Formula & Theory & Remark & Result \\
\hline
Sb(0001) on Al2O3(01−12) (corundum structure) & r²SCAN+rVV10 & this method failed a lab check: a work of adhesion's change between two substrates & work of separation 0.430 J/m²; work of adhesion (at most twice the metal's surface energy) 0.428 J/m²; contact angle 65.0 degrees \\
Ag deposited on AlGaSb2(001) & r²SCAN with HSE06 band edges & this method failed a lab check: a barrier's change between two contacts on one III–V crystal; this method failed a lab check: a barrier's change between two nitrides or other such compounds on Si or Ge & electron barrier 0.543 eV; hole barrier 0.304 eV \\